Calculated properties

According to r2SCAN, the (0001) surface of Hf2CuAl3 (R-3m) has a surface energy per unit area of 2.04 J m-2.

At the r2SCAN level, Ta$_6$V$_3$Ni$_3$C$_2$ (Imm2) shows a mass per unit volume of 12.65 g cm⁻³, a signed distance to the hull of all other phases (positive above) of -3 meV atom⁻¹, a cohesive energy of the solid of 6.93 eV per atom and a DOS at the Fermi level of 0.71 per eV per atom.

According to r2SCAN, LaPt$_2$Al$_2$ (Cmme) (no spin) has a V/N of 19.5 A^3/atom.

At the r2SCAN+rVV10 level, the (110) surface plane of ordered ZnTe$_{0.25}$Se$_{0.75}$ (I-42m) shows a surface energy per unit area of 0.51 J m-2.

At the r2SCAN+rVV10 level, the (001) surface plane of Na$_4$HgSe$_3$ (Cc) (remark: may be polar) shows a surface energy per unit area of 0.37 J m-2.

According to r2SCAN+U, CaNi4O8 (R-3m) has an E$_f$ of -1.27 eV per atom.

At the r2SCAN level, orthorhombic TbPt₄Ag (Cmmm, #65) shows a mass per unit volume of 15.63 g cm⁻³, a signed distance to the hull of all other phases (positive above) of 180 meV atom⁻¹ and a DOS at the Fermi level of 0.46 per eV per atom.

At the r2SCAN level, LaPdCd (P-62m) shows a magnetization M of 0.00 μB per atom.

According to r2SCAN+U, 2H delafossite cuprous chromite has an incompressibility of 170 GPa. Experiment gives CuCrO2 (delafossite, R-3m) a bulk modulus of 156 GPa (powder, 298 K, 3rd-order Birch-Murnaghan fit, high-pressure XRD).

At the r2SCAN level, Ti$_2$Ni$_{21}$B$_6$ (Fm-3m) (no spin) shows a mass per unit volume of 8.26 g cm⁻³, a cohesive energy of the solid of 5.33 eV per atom and a DOS at the Fermi level of 0.695 per eV per atom.

At the r2SCAN level, the (10-13) surface of TiMoN2 (P63/mmc) shows a work function φ of 3.60 eV.

At the r2SCAN level, the (111) surface plane of LiAg$_7$Ga$_8$O$_{16}$ (P1) (remark: may be polar) shows a surface energy per unit area of 0.98 J m-2.

At the r2SCAN level, NaTi$_2$Cl$_6$ (P-31m) shows a V/N of 23.6 A^3/atom.

According to r2SCAN+rVV10, Nb$_3$Rh$_7$ (Cmmm) has a magnetization M of 0.00 μB per atom.

At the r2SCAN+rVV10 level, LaNd$_2$Ir (Pnma) shows an E$_f$ of -0.49 eV per atom.

At the r2SCAN+rVV10 level, the (001) surface of AuIn5Te8 (P-42m) shows a VBM depth below vacuum of 5.26 eV.